* Nb3IrNi2 [P4/mmm], using the Nb3IrPt2 cell parameters: MS0 electronic density of states near the Fermi level (within about 0.2 eV) 0.953 states/eV per atom